Computed values

[PET-OMAD-S (machine-learned potential)] ordered Na0.5Li0.5VS2 in #164: lowest optical phonon frequency at Γ (imaginary shown as negative) = 64.80 cm⁻¹